Simulation summary

crystal & case & method & remark & result \\
\hline
clean Cu(111) & reaction AlHMe2 → AlMe2* + H* (AlHMe2 = hydridodimethylaluminium) at a full inhibitor layer of butanethiol (bound by BuSH → C4H9S* + ½ H2; 6.1 per nm²), 1.48 nm² cell & rev-vdW-DF2//r2SCAN+rVV10 & not checked against measurements; the top may be a constrained point on the way into the layer & transition-state energy referenced to the reactants at infinite separation 2.02 eV \\
amorphous SiO$_{2}$ with 4.1×10¹⁴ OH/cm² & reaction O-[C3H9Si]* + Cu(hfac)2 → O-Cu(hfac)* + [C3H9Si]hfac (Cu(hfac)2 = bis(hexafluoroacetylacetonato)copper) at a full inhibitor layer of (dimethylamino)trimethylsilane (bound by SiMe3(NMe2) + H* → SiC3H9* + C2H7N; 2.8 per nm²), less one molecule per cell,, 1.45 nm² cell & optB88-vdW//r2SCAN+rVV10 & not checked against measurements; from a constrained structure, not a true saddle; one patch of a glass that a learned potential made; the slab has a lower form & transition-state energy referenced to the reactants at infinite separation 0.98 eV; activation energy E$_{a}$ referenced to the adsorbed state 2.28 eV \\
bare W(110) & reaction [C4H9S]* + SiH(NMe2)3 → NMe2* + [C4H9S]SiH(NMe2)2 (SiH(NMe2)3 = tris(dimethylamino)silane) at a full inhibitor layer of butanethiol (bound by BuSH → C4H9S* + ½ H2; 6.1 per nm²), 1.48 nm² cell & optB88-vdW//r2SCAN+rVV10 & not checked against measurements; from a constrained structure, not a true saddle & transition-state energy referenced to the reactants at infinite separation 9.47 eV; activation energy E$_{a}$ referenced to the adsorbed state 10.11 eV \\
amorphous MoO$_{3}$ with 4.1 × 10¹⁴ OH/cm² (model of Mo native oxide) & reaction MoCl5 → MoCl4* + Cl* at a full inhibitor layer of (dimethylamino)trimethylsilane (bound by SiMe3(NMe2) + H* → SiC3H9* + C2H7N; 2.7 per nm²), 1.46 nm² cell & r2SCAN+rVV10 & not checked against measurements; from a constrained structure, not a true saddle; may be too low, as electrons probably enter the slab's coarsely sampled conduction band; one patch of a glass that a learned potential made & transition-state energy referenced to the reactants at infinite separation 0.36 eV; activation energy E$_{a}$ referenced to the adsorbed state 1.07 eV; change in transition-state energy due to the inhibitor (inhibited − uninhibited, most favorable site on each) 1.13 eV \\
amorphous HfO2 with 6.7 OH per nm² & reaction [C2H5O]* + Hf(NEtMe)4 → NEtMe* + [C2H5O]Hf(NEtMe)3 (Hf(NEtMe)4 = tetrakis(ethylmethylamido)hafnium) at a full inhibitor layer of ethanol (bound by EtOH + OH* → C2H5O* + H2O; 5.9 per nm²), 1.19 nm² cell & r2SCAN+rVV10 & not checked against measurements; from a constrained structure, not a true saddle; one patch of a glass that a learned potential made & transition-state energy referenced to the reactants at infinite separation 1.95 eV \\
clean TiN(100) & reaction CCTBA → Co2(CO)5(C6H10)* + CO* (CCTBA = dicobalt hexacarbonyl tert-butylacetylene) at a full inhibitor layer of butanethiol (bound by BuSH → C4H9S* + ½ H2; 5.6 per nm²), less one molecule per cell,, 1.78 nm² cell & rev-vdW-DF2//r2SCAN+rVV10 & not checked against measurements; from a constrained structure, not a true saddle; the reference layer relaxed to a lower form & transition-state energy referenced to the reactants at infinite separation 4.74 eV; change in transition-state energy due to the inhibitor (inhibited − uninhibited, most favorable site on each) 6.14 eV \\
0.50 ML O/Mo(110) in the (2×1) phase (3-fold hollow sites) & reaction Hf(NMe2)4 → HfC6H18N3* + C2H6N* (Hf(NMe2)4 = tetrakis(dimethylamido)hafnium) at a full inhibitor layer of butanethiol (bound by BuSH → C4H9S* + ½ H2; 5.0 per nm²), 1.82 nm² cell & optB88-vdW//r2SCAN+rVV10 & not checked against measurements; from a constrained structure, not a true saddle; the inhibitors move aside, over an unknown barrier & transition-state energy referenced to the reactants at infinite separation 5.24 eV; activation energy E$_{a}$ referenced to the adsorbed state 6.19 eV \\
clean Ru(0001) & reaction Ru(EtCp)2 → C14H17Ru* + H* (by C-H scission; Ru(EtCp)2 = bis(ethylcyclopentadienyl)ruthenium) at a full inhibitor layer of (tert-butyl)(dimethylamino)dimethylsilane (bound by SiMe2(tBu)(NMe2) → SiC8H20N* + ½ H2; 1.9 per nm²), 1.57 nm² cell & optB88-vdW//r2SCAN+rVV10 & not checked against measurements; an unconfirmed saddle; the inhibitors move aside, over an unknown barrier & transition-state energy referenced to the reactants at infinite separation 1.18 eV; activation energy E$_{a}$ referenced to the adsorbed state 2.24 eV; change in transition-state energy due to the inhibitor (inhibited − uninhibited, most favorable site on each) 2.86 eV \\
non-crystalline Si$_{3}$N$_{4}$ with 4.3 surface NH$_{2}$ and 4.3 surface NH per square nanometer & reaction [C2H3O2]* + MoCp2H2 → H* + [C2H3O2]MoH(C5H5)2 (MoCp2H2 = bis(cyclopentadienyl)dihydridomolybdenum) at a full inhibitor layer of acetic acid (bound by AcOH + NH2* → C2H3O2* + NH3; 4.3 per nm²), 1.16 nm² cell & HSE06-D3(BJ)//r2SCAN+rVV10 & not checked against measurements; its edge-sharing tetrahedra may be unusually reactive; one patch of a glass that a learned potential made; the slab has a lower form & transition-state energy referenced to the reactants at infinite separation 2.37 eV; activation energy E$_{a}$ referenced to the adsorbed state 3.28 eV; reaction energy from the separated reactants to the adsorbed products 0.79 eV; net reaction energy with reactants and products at infinite separation 1.45 eV \\
amorphous Al2O3 with 7.2 OH per nm² & reaction O-H* + MoCl5 → O-MoCl4* + HCl at a full inhibitor layer of (dimethylamino)dimethyl(3,3,3-trifluoropropyl)silane (bound by SiMe2(C2H4CF3)(NMe2) + H* → SiC5H10F3* + C2H7N; 1.8 per nm²), 1.11 nm² cell & r2SCAN+rVV10 & not checked against measurements; an unconfirmed saddle; one patch of a glass that a learned potential made; the slab has a lower form & transition-state energy referenced to the reactants at infinite separation 0.32 eV; activation energy E$_{a}$ referenced to the adsorbed state 1.18 eV; change in transition-state energy due to the inhibitor (inhibited − uninhibited, most favorable site on each) 1.64 eV \\
bare Co(0001) & reaction Hf(NMe2)4 → C8H23HfN4* + H* (by C-H scission; Hf(NMe2)4 = tetrakis(dimethylamido)hafnium) at a full inhibitor layer of butylphosphonic acid (bound by BuPO3H2 → PC4H10O3* + ½ H2; 5.4 per nm²), less one molecule per cell,, 1.47 nm² cell & optB88-vdW//r2SCAN+rVV10 & not checked against measurements; from a constrained structure, not a true saddle & transition-state energy referenced to the reactants at infinite separation 3.40 eV; activation energy E$_{a}$ referenced to the adsorbed state 4.36 eV \\